First-principles data

| formula | system | theory | remark | result |
|---|---|---|---|---|
| gas-phase reaction cyclo[C(CH2)CHCHCHCH] → cyclo[C(CH2)CHCCHCH] + H | - | rev-vdW-DF2//PBE0-D3(BJ) | not checked against measurements | molar enthalpy of reaction at 298 K 481.0 kJ mol⁻¹ |
| the gas-phase ligand exchange MoOF4 + SiH2Cl2 → MoOClF3 + SiH2ClF | - | ωB97M-V//ωB97X-D3(BJ) | not checked against measurements | enthalpy change from reactants to products at 298 K -22.4 kJ mol⁻¹; reaction free energy ΔG at 100 °C and 1 bar -28.4 kJ mol⁻¹; reaction free energy ΔG at 200 °C and 1 bar -30.0 kJ mol⁻¹; reaction free energy ΔG at 300 °C and 1 bar -31.5 kJ mol⁻¹; reaction free energy ΔG at 400 °C and 1 bar -33.0 kJ mol⁻¹ |
| gas-phase silyl group transfer between RhCl(CO)<sub>2</sub> and Si<sub>2</sub>Cl<sub>6</sub> producing Rh(SiCl<sub>3</sub>)(CO)<sub>2</sub> and SiCl<sub>4</sub> | - | r2SCAN-D4//ωB97X-D3(BJ) | not checked against measurements | enthalpy change from reactants to products at 298 K -72.9 kJ mol⁻¹ |
| gas-phase reaction NH3 + cyclo[OSiH2OSiH2] → NH2SiH2OSiH2OH | second reactant: a molecular model of a siloxane ring of two Si; surface modeled: silica | ωB97M-V//ωB97X-D3(BJ) | not checked against measurements | enthalpy change from reactants to products at 298 K -83.0 kJ mol⁻¹; reaction free energy ΔG at 100 °C and 1 bar -42.3 kJ mol⁻¹; reaction free energy ΔG at 200 °C and 1 bar -30.8 kJ mol⁻¹; reaction free energy ΔG at 300 °C and 1 bar -19.5 kJ mol⁻¹; reaction free energy ΔG at 400 °C and 1 bar -8.3 kJ mol⁻¹ |
| the gas-phase reaction SiMe3(NMe2) + NH3 → SiMe2(NH2)(NMe2) + CH4 | - | CCSD(T)//PBE0-D3(BJ) | - | reaction enthalpy change, ΔH<sub>rxn</sub> (298 K) -66.9 kJ mol⁻¹ |
| gas-phase ligand-exchange reaction SnCl<sub>4</sub> + AlH(CH<sub>3</sub>)<sub>2</sub> → SnHCl<sub>3</sub> + Al(CH<sub>3</sub>)<sub>2</sub>Cl | - | ωB97M-V//ωB97X-D3(BJ) | not checked against measurements | enthalpy change from reactants to products at 298 K -104.9 kJ mol⁻¹; reaction free energy ΔG at 100 °C and 1 bar -109.7 kJ mol⁻¹; reaction free energy ΔG at 200 °C and 1 bar -111.2 kJ mol⁻¹; reaction free energy ΔG at 300 °C and 1 bar -112.7 kJ mol⁻¹; reaction free energy ΔG at 400 °C and 1 bar -114.3 kJ mol⁻¹ |
| abstraction RhH(CO)<sub>4</sub>(g) + CH<sub>3</sub>(g) → Rh(CO)<sub>4</sub>(g) + CH<sub>4</sub>(g) | - | PW6B95-D3(BJ)//ωB97X-D3(BJ) | the same calculation in ωB97M-V missed its lab check on transition metals' reaction enthalpies | enthalpy change from reactants to products at 298 K -166.4 kJ mol⁻¹ |
| the gas-phase reaction Ru(cymene)(tmm) → Ru(tmm) + cymene | cymene: p-cymene, tmm: trimethylenemethane | CCSD(T)//PBE0-D3(BJ) | not checked against measurements | molar enthalpy of reaction at 298 K 334.4 kJ mol⁻¹ |
| gas-phase reaction TiF4 + H2O → TiF3(OH) + HF | - | CCSD(T)//PBE0-D3(BJ) | not checked against measurements | reaction enthalpy change, ΔH<sub>rxn</sub> (298 K) 33.9 kJ mol⁻¹ |
| gas-phase reaction PEt3 → PHEt2 + C2H4 | - | ωB97M-V//PBE0-D3(BJ) | not checked against measurements | reaction enthalpy change, ΔH<sub>rxn</sub> (298 K) 115.5 kJ mol⁻¹; Gibbs free energy of reaction at 298 K and 1 bar 67 kJ mol⁻¹; Gibbs free energy of reaction at 500 K and 1 bar 32 kJ mol⁻¹; Gibbs free energy of reaction at 700 K and 1 bar -1 kJ mol⁻¹ |
| the gas-phase ligand exchange ZnCl2 + Zn(C2H5)2 → Zn(C2H5)Cl + Zn(C2H5)Cl | - | CCSD(T)//ωB97X-D3(BJ) | not checked against measurements | enthalpy change from reactants to products at 298 K -36.0 kJ mol⁻¹ |
| formation of Mo(N(CH<sub>3</sub>)<sub>2</sub>)3(SiH<sub>3</sub>) and HN(CH<sub>3</sub>)<sub>2</sub> from Mo(N(CH<sub>3</sub>)<sub>2</sub>)4 and SiH<sub>4</sub> in the gas phase | - | r2SCAN-D4//ωB97X-D3(BJ) | not checked against measurements; a ground state's spin is unsure | enthalpy change from reactants to products at 298 K 45.1 kJ mol⁻¹ |
| gas-phase reaction SiH(CH3)3 → Si(CH3)3 + H | - | CCSD(T)//PBE0-D3(BJ) | not checked against measurements | molar enthalpy of reaction at 298 K 394.9 kJ mol⁻¹ |
| gas-phase reaction SeH(OtBu) → Se + tBuOH | - | CCSD(T)//PBE0-D3(BJ) | not checked against measurements | reaction enthalpy change, ΔH<sub>rxn</sub> (298 K) 87.3 kJ mol⁻¹ |
| gas-phase reaction MoOBr3 → MoOBr2 + Br | - | CCSD(T)//PBE0-D3(BJ) | not checked against measurements | molar enthalpy of reaction at 298 K 261.5 kJ mol⁻¹ |
| gas-phase ligand-exchange reaction SiCl<sub>4</sub> + AlH(CH<sub>3</sub>)<sub>2</sub> → SiHCl<sub>3</sub> + Al(CH<sub>3</sub>)<sub>2</sub>Cl | - | r2SCAN-D4//ωB97X-D3(BJ) | not checked against measurements | enthalpy change from reactants to products at 298 K -87.2 kJ mol⁻¹ |
| gas-phase ligand exchange Pt(MeCp)(CH3)3 + Al(CH3)2Cl → Pt(MeCp)(CH3)2Cl + Al(CH3)3 | - | ωB97M-V//ωB97X-D3(BJ) | not checked against measurements | enthalpy change from reactants to products at 298 K 99.2 kJ mol⁻¹; reaction free energy ΔG at 100 °C and 1 bar 102.5 kJ mol⁻¹; reaction free energy ΔG at 200 °C and 1 bar 103.2 kJ mol⁻¹; reaction free energy ΔG at 300 °C and 1 bar 103.9 kJ mol⁻¹; reaction free energy ΔG at 400 °C and 1 bar 104.5 kJ mol⁻¹ |
| gas-phase abstraction Ru(cymene)(chd) + OH → Ru(cyclo[C(C(CH3)2)CHCHC(CH3)CHCH])(chd) + H2O | chd: 1,3-cyclohexadiene, cymene: p-cymene | PW6B95-D3(BJ)//ωB97X-D3(BJ) | the same calculation in ωB97M-V missed its lab check on transition metals' reaction enthalpies | enthalpy change from reactants to products at 298 K -131.4 kJ mol⁻¹ |
| gas-phase insertion Si(CH3)3(N(CH3)2) + SiF2 → CH3N(CH3)Si(CH3)2SiF2CH3 | - | PW6B95-D3(BJ)//ωB97X-D3(BJ) | - | enthalpy change from reactants to products at 298 K -133.4 kJ mol⁻¹ |
| the gas-phase reaction Si(iBu)Cl3 → SiHCl3 + Me2C=CH2 | - | CCSD(T)//PBE0-D3(BJ) | not checked against measurements | reaction enthalpy change, ΔH<sub>rxn</sub> (298 K) 123.2 kJ mol⁻¹ |
| the gas-phase reaction AlH2(N(CH3)2) → AlH(N(CH3)2) + H | - | ωB97M-V//PBE0-D3(BJ) | not checked against measurements | molar enthalpy of reaction at 298 K 368.0 kJ mol⁻¹ |
| the gas-phase protolysis Pt(acac)2 + N2H4 → Pt(NH2NH)(acac) + Hacac | Hacac: acetylacetone (enol), acac: acetylacetonate | r2SCAN-D4//ωB97X-D3(BJ) | the same calculation in ωB97M-V missed its lab check on transition metals' reaction enthalpies | enthalpy change from reactants to products at 298 K 68.9 kJ mol⁻¹ |
| the gas-phase reaction Zn(C2H5)Br → ZnHBr + C2H4 | - | ωB97M-V//PBE0-D3(BJ) | not checked against measurements | molar enthalpy of reaction at 298 K 104.3 kJ mol⁻¹ |
| the gas-phase reaction Al(N(CH3)2)2(CH3) → Al(N(CH3)2)2 + CH3 | - | optB88-vdW//PBE0-D3(BJ) | not checked against measurements | molar enthalpy of reaction at 298 K 331.7 kJ mol⁻¹ |
| protonolysis reaction MoCl<sub>4</sub> + CH<sub>3</sub>CH(CH<sub>3</sub>)OH → Mo(CH<sub>3</sub>CH(CH<sub>3</sub>)O)Cl<sub>3</sub> + HCl in the gas phase | - | r2SCAN-D4//ωB97X-D3(BJ) | the same calculation in ωB97M-V missed its lab check on transition metals' reaction enthalpies | enthalpy change from reactants to products at 298 K 4.4 kJ mol⁻¹ |
| the gas-phase oxidative addition IrCl(CO)2 + H2 → IrH2Cl(CO)2 | - | r2SCAN-D4//ωB97X-D3(BJ) | the same calculation in ωB97M-V missed its lab check on transition metals' reaction enthalpies | enthalpy change from reactants to products at 298 K -59.8 kJ mol⁻¹ |
| gas-phase ligand-exchange reaction MoI<sub>4</sub> + SiH<sub>2</sub>Cl<sub>2</sub> → MoClI<sub>3</sub> + SiH<sub>2</sub>ClI | - | ωB97M-V//ωB97X-D3(BJ) | not checked against measurements | enthalpy change from reactants to products at 298 K 22.3 kJ mol⁻¹; reaction free energy ΔG at 100 °C and 1 bar 13.2 kJ mol⁻¹; reaction free energy ΔG at 200 °C and 1 bar 10.5 kJ mol⁻¹; reaction free energy ΔG at 300 °C and 1 bar 7.8 kJ mol⁻¹; reaction free energy ΔG at 400 °C and 1 bar 5.1 kJ mol⁻¹ |
| the gas-phase reaction SiMe(OMe)3 + NH3 → Si(NH2)(OMe)3 + CH4 | - | ωB97M(2)//PBE0-D3(BJ) | - | reaction enthalpy change, ΔH<sub>rxn</sub> (298 K) -65.3 kJ mol⁻¹ |
| gas-phase reaction Si(CH3)2(N(CH3)2)2 + SiH(OSiH3)3 → SiH(CH3)2(N(CH3)2) + Si(OSiH3)3(N(CH3)2) | second reactant: a molecular model of a hydride; surface modeled: silica | r2SCAN-D4//ωB97X-D3(BJ) | not checked against measurements | enthalpy change from reactants to products at 298 K -8.9 kJ mol⁻¹ |
| gas-phase reaction BiH2(vinyl) → BiH3 + C2H2 | - | ωB97M-V//PBE0-D3(BJ) | not checked against measurements | reaction enthalpy change, ΔH<sub>rxn</sub> (298 K) 143.5 kJ mol⁻¹; Gibbs free energy of reaction at 298 K and 1 bar 106 kJ mol⁻¹; Gibbs free energy of reaction at 500 K and 1 bar 80 kJ mol⁻¹; Gibbs free energy of reaction at 700 K and 1 bar 53 kJ mol⁻¹ |
| gas-phase reaction MoCl5 + cyclo[OSiH2OSiH2] → Mo(OSiH2OSiH2Cl)Cl4 | second reactant: a molecular model of a siloxane ring of two Si; surface modeled: silica | ωB97M-V//ωB97X-D3(BJ) | not checked against measurements | enthalpy change from reactants to products at 298 K -163.6 kJ mol⁻¹; reaction free energy ΔG at 100 °C and 1 bar -106.8 kJ mol⁻¹; reaction free energy ΔG at 200 °C and 1 bar -90.2 kJ mol⁻¹; reaction free energy ΔG at 300 °C and 1 bar -73.6 kJ mol⁻¹; reaction free energy ΔG at 400 °C and 1 bar -56.9 kJ mol⁻¹ |
| gas-phase ligand exchange Mo(N(CH3)2)4 + BH3 → MoH(N(CH3)2)3 + BH2N(CH3)2 | - | PW6B95-D3(BJ)//ωB97X-D3(BJ) | not checked against measurements | enthalpy change from reactants to products at 298 K -86.9 kJ mol⁻¹ |